Calculated properties

aqueous species Pt(C₅H₇O₂)(H₂O)₂⁺, square planar, singlet, ligand bound by 2 carbonyl O; ligand, in any protonation state: acetylacetonate / B3LYP-D4/C-PCM with no outer waters / bond length from Pt to the ligand's carbonyl O: 1.973 Å / bond length R(Pt–OH₂): 2.082 Å